Computed values

Crystal	Case	Method	net unpaired spin on all carbon atoms combined [electrons]	net unpaired spin on all oxygen atoms combined [electrons]	net unpaired spin on all silicon atoms combined [electrons]
3C-carborundum	Si-site vacancy neighboring an O-on-C substitution, 3C polytype, charge 0, spin 1, about C3v symmetry	PBEsol on HSE06 geometries	1.84	0.00	0.15